one Ni atom on a free-standing 1H-NbS$_{2}$ monolayer with a top-bottom S vacancy pair at the closest possible separation, at the first-order saddle point of the penetration path; rev-vdW-DF2; distance from the sheet's mid-plane 0.00 Å; Bader partial charge of nickel -0.61 e; μ_Ni (Hirshfeld) 0.00 Bohr magnetons; net spin magnetization 0 Bohr magnetons; minimum Ni–Nb separation 2.31 Å; ΔE$_{def}$(sheet) 0.57 eV
alpha-quartz silica, N$_\text{O}$-B$_\text{Si}$, charge 0, spin 1, about C1 symmetry, nucleus: O with 2 Si at 1.59 to 1.62 Å, 2.73 Å from the atom with the most spin; PBEsol on HSE06 geometries (remark: the ground state is unsure; HSE06, which gave the structure, may spread the hole too far); isotropic ¹⁷O HFCC 0.02 MHz; anisotropic ¹⁷O hyperfine coupling constant b (A∥ = a + 2b) -2.93 MHz; ¹⁷O NQCC -5.06 MHz; Voronoi atomic spin population ρ 0.039 electrons
gas-phase ion-pair formation e⁻ + InF3(NHMe2) → InF3⁻ + HNMe2⁺ + e⁻; ωB97M-V//ωB97X-D3(BJ) (remark: not checked against measurements); thermochemical threshold at 0 K 7.38 eV
SiMe3(NMe2) adsorbed on bare monoclinic WO3(001), molecularly adsorbed at 0.92 per nm²; rev-vdW-DF2//r²SCAN+rVV10 (remark: not checked against measurements); adsorption energy, negative when adsorption is favourable -0.64 eV
amorphous InGaZnO$_{4}$ with a surface OH concentration of 6.9 per nm², reaction O-H* + O-Hf(NEtMe)3* → (O)2Hf(NEtMe)2* + HNEtMe (later ligand exchange; following O-H* + Hf(NEtMe)4 → O-Hf(NEtMe)3* + HNEtMe; the grafted Hf is bonded to two O of the surface), A = 1.16 nm² per surface cell; r²SCAN+rVV10 (remark: may be largely strain; one patch of a glass that a learned potential made; other bonds change too); Hf-O internuclear distance across the new bond in the optimized product structure 2.17 Å
rutile TiO2 with 2 Ce for Ti in 8 formula units, one quasi-random cell, stress-free, space group P1, the ideal rutile cell's axes a ≤ b, single domain at 0 K and fixed strain; GGA-PBEsol (remark: the same calculation in r2SCAN+rVV10 missed its lab check; the rutile cell is partly reconstructed; the cell is polar, so this may be a frozen ferroelectric's response; undoped rutile TiO2 comes out much too soft); mean static dielectric constant ε$_{0}$ 64.2; static dielectric constant along a 71.5; static permittivity ε$_{b}$ 61.5; c-axis static dielectric constant 59.7
Mo(110), with half a layer of O in threefold hollows (2×1), Cl atom (in Cl3Hf; bonded to Hf, and to 2 Mo of the surface) of reacted HfCl4 (split into Cl3Hf (on Mo and O) and Cl (on Mo)), coverage 0.89 per nm²; PBEsol ΔSCF on r²SCAN+rVV10 geometries (remark: its lab check passed, but had no case like this; other products may be lower); Cl 2p3/2 binding energy (referenced to the Fermi level, calibrated to one measured line) 199.04 eV
a-InGaZnO (In:Ga:Zn = 4:2:3), O atom (neighbours In at 2.05 Å (which has 5 O), In at 2.10 Å (5 O), In at 2.11 Å (6 O)), pristine, quenched model 2; r²SCAN (remark: not checked against measurements; a learned potential made the glass); O 1s binding energy shift in the initial-state approximation, relative to the O mean in the pristine film -0.28 eV